When ordered Sn₀.₂₅Ge₀.₅Si₀.₂₅C (I-42m) is calculated with PET-OMAD-S (machine-learned potential), the average volume per atom is 12.4 A^3/atom. When Fe₄Co₃Mn (Pmmm) (on the lattice of Fe4Pt3Mn) is calculated with PBEsol, the electronic DOS in a window of about ±0.2 eV centered on the Fermi energy is 1.296 states/eV per atom, the electron spin polarization in an energy window around E_F is -69.78 % and the largest on-site spin moment is 3.380 μ_B. When Hg₇Cu (Cmmm) is calculated with HSE06, the electronic DOS in a window of about ±0.2 eV centered on the Fermi energy is 0.266 states/eV per atom. We ran vdW-DF-cx on Sc4PtNi2Ga (R-3m) and found that its electronic DOS in a window of about ±0.2 eV centered on the Fermi energy is 0.651 states/eV per atom.